Task: estimate the RPA, on RPBE's structures result for the (110) surface of B2 PdCu (Pm-3m) (sites: 1).
Answer: H adsorption energy (RPA) -0.53 eV

Q: What does RPA, on RPBE's structures give for the (001) facet of RhCuGa2 (P4222, tetragonal)?
A: The H adsorption energy (RPA) is 0.01 eV.

Task: estimate the RPA, on RPBE's structures result for the (110) surface of Ca2PdAu (P4/mmm) (sites: 2) (remark: relaxed again to a volume 8% larger than its try's).
Answer: H adsorption energy (RPA) -0.31 eV, CO adsorption energy (RPA) -0.33 eV and RPA relative adsorption energy Ead(H) − Ead(CO) 0.02 eV

Q: What does RPA, on RPBE's structures give for the (0001) surface of Ru3Pt (P-3m1) (sites: 1)?
A: The H adsorption energy (RPA) is -0.22 eV.

Q: What does RPA, on RPBE's structures give for the (101) facet of PdCd (P4/mmm, tetragonal) (sites: 1)?
A: The H adsorption energy (RPA) is -0.22 eV.

Q: What does RPA, on RPBE's structures give for the (011) facet of orthorhombic palladium monosilicide (sites: 1)?
A: The H adsorption energy (RPA) is -0.58 eV.

Q: What does RPA, on RPBE's structures give for the (001) facet of Sc2RuPd (Pmma, orthorhombic) (sites: 2)?
A: The H adsorption energy (RPA) is -0.58 eV, the CO adsorption energy (RPA) is -0.88 eV and the RPA relative adsorption energy Ead(H) − Ead(CO) is 0.30 eV.

Task: estimate the RPA, on RPBE's structures result for the (001) facet of MoSb2S (P-1, triclinic) (sites: 1).
Answer: H adsorption energy (RPA) -0.04 eV, OH adsorption energy (RPA) -0.11 eV and RPA relative adsorption energy Ead(H) − Ead(OH) 0.07 eV

Task: estimate the RPA, on RPBE's structures result for the (100) facet of CuAsTe (Pnma, orthorhombic) (sites: 1).
Answer: H adsorption energy (RPA) 0.89 eV

Q: What does RPA, on RPBE's structures give for the (001) surface of Mn2FeAl3 (P4/mmm) (sites: 1)?
A: The H adsorption energy (RPA) is -0.24 eV.

Q: What does RPA, on RPBE's structures give for the (001) surface of Fe5Zn (P4/mmm) (sites: 1)?
A: The H adsorption energy (RPA) is -0.19 eV, the N adsorption energy (RPA) is -0.71 eV and the adsorption energy difference (H minus N) in the random phase approximation is 0.51 eV.

Q: What does RPA, on RPBE's structures give for the (0001) facet of Ru3Pt2 (R3m, rhombohedral) (sites: 2)?
A: The H adsorption energy (RPA) is -0.24 eV, the CO adsorption energy (RPA) is -0.99 eV and the RPA relative adsorption energy Ead(H) − Ead(CO) is 0.76 eV.

Task: estimate the RPA, on RPBE's structures result for the (0001) facet of Sr2NiIr (R3m, rhombohedral).
Answer: H adsorption energy (RPA) -0.51 eV

Task: estimate the RPA, on RPBE's structures result for the (11-20) facet of KGeP (R3m, rhombohedral) (sites: 1) (remark: relaxed again to a volume 14% larger than its try's).
Answer: H adsorption energy (RPA) -0.26 eV

Q: What does RPA, on RPBE's structures give for the (111) facet of FeNiPt2 (P4/mmm, tetragonal) (sites: 1)?
A: The H adsorption energy (RPA) is -0.43 eV.

Task: estimate the RPA, on RPBE's structures result for the (0001) surface of RuCu (R-3m) (sites: 2).
Answer: H adsorption energy (RPA) -0.29 eV, CO adsorption energy (RPA) -0.73 eV and RPA relative adsorption energy Ead(H) − Ead(CO) 0.44 eV